Simulation summary

(110)-oriented 3C-silicon carbide surface, d_slab = 12.4 Å, hydrogen termination by HSE06@PBE -> calculated band-gap energy 2.76 eV; vs experiment: bulk SiC (3C, F-43m): band gap = 2.2 eV (bulk)
cubic BAs (F-43m), (110) surface, 15.3 Å film by HSE06 -> calculated band-gap energy 1.03 eV; vs experiment: BAs (cubic, F-43m): band gap = 2.1 eV (single crystal, (110) face, approximate, interior of cleaved surface, p-type, possible tip-induced band bending, scanning tunnelling spectroscopy)
orthorhombic Hg₂MgSTe₂ (Imm2, no. 44) by r2SCAN -> calculated band-gap energy 0.30 eV
orthorhombic In₂GaAsSb₂ (Imm2, no. 44) by PBEsol -> calculated band-gap energy 0.00 eV
wurtzite AlN (P63mc) by GW (G0W0 from PBE) -> calculated band-gap energy 5.81 eV; vs experiment: band gap = 6.2 eV (adamantine, 300 K)
(100)-oriented tetragonal ordered Al₀.₅Ga₀.₅N surface (P-4m2, no. 115), 4.7 Å thick film by PBE0 -> calculated band-gap energy 3.27 eV
tetragonal NbCo₂Al (P4/mmm, no. 123) by LDA -> calculated band-gap energy 0.00 eV
tetragonal ordered Hf₀.₅Ti₀.₂₅Zr₀.₂₅O₂ (P-42m, no. 111) by PBEsol -> calculated band-gap energy 3.39 eV